{"compound": "(110) TiFeIrGa surface", "space_group": "F-43m", "system": "film 6.3 angstroms in thickness", "method": "r²SCAN", "remark": "doubtful", "⟨d_NN⟩ [angstrom]": 2.532, "geometric slab thickness excluding atomic radii [angstrom]": 4.669, "shortest interatomic distance [angstrom]": 2.488}
{"compound": "YPtAs", "space_group": "P63/mmc", "method": "r²SCAN", "average DOS within approximately ±0.4 eV of the Fermi level [states/eV per atom]": 0.248}
{"compound": "TiV2Se6", "space_group": "C2/m", "system": "sheet, 2 monolayers", "method": "HSE06+D3(BJ)", "remark": "doubtful: the cells may be in different spin or electronic states, so their differences needn't come from the stated change", "total magnetic moment per atom [μ_B/atom]": 0.3}
{"compound": "(010) Lu2Pt surface", "space_group": "Pnma", "system": "film 4.6 angstroms in thickness", "method": "PBEsol", "surface energy σ [J/m2]": 1.0}
{"compound": "Ti2TaW2N5", "space_group": "P3m1", "method": "AM05", "average DOS within approximately ±0.4 eV of the Fermi level [states/eV per atom]": 0.436}
{"compound": "zircon-type praseodymium chromate(V)", "method": "r²SCAN", "spin polarisation in the vicinity of the Fermi level [%]": 100, "largest on-site spin moment [μ_B]": 1.671}
{"compound": "Sb6S2Te7", "space_group": "C2/m", "method": "PET-MAD-S 1.6+D3(BJ) (machine-learned potential)", "formation energy [eV atom⁻¹]": -0.2}
{"compound": "LaIrAuGa2", "space_group": "P4/nmm", "system": "(100) surface, 6.4 Å film", "method": "PBEsol", "surface energy σ [J/m2]": 1.2}
{"compound": "Hf4Ti2SiGe3", "space_group": "Cm", "method": "r²SCAN", "cell volume per atom [Å³/atom]": 18}
{"compound": "FeCoAl", "space_group": "P3m1", "system": "neutral Fe vacancy defect (14-fold site), 36-atom supercell, referenced to the pure elements", "method": "r²SCAN", "formation energy [eV]": 0.7}
{"compound": "omega-titanium", "system": "substitutional Ag atom (14-fold site), site fraction 1/36", "method": "HSE06", "remark": "doubtful: the average over energy may be far from the value at the Fermi level itself, and can even change the other way", "average DOS within approximately ±0.4 eV of the Fermi level [states/eV per atom]": 0.662}
{"compound": "Sn3S4Se2", "system": "neutral Sn vacancy in a sheet, 36-atom cell", "method": "PBEsol", "remark": "doubtful", "valence band maximum below the vacuum level [eV]": 5.8}
{"compound": "Hf3CrAl2C2", "space_group": "P3m1", "method": "PBEsol", "average DOS within approximately ±0.4 eV of the Fermi level [states/eV per atom]": 0.477, "largest on-site spin moment [μ_B]": 0.000}
{"compound": "Pb5Se4Te", "space_group": "I4/mmm", "method": "r²SCAN", "a-axis length [angstrom]": 4.428, "lattice parameter c [angstrom]": 31.23}
{"compound": "Ba2CrO3F", "space_group": "P4/nmm", "method": "HSE06", "calculated band gap [eV]": 3.5}
{"compound": "Fe2Pt3", "space_group": "Fdd2", "system": "(100) surface, 6.9 Å film", "method": "MEAM (force field)", "surface energy σ [J/m2]": 2.1}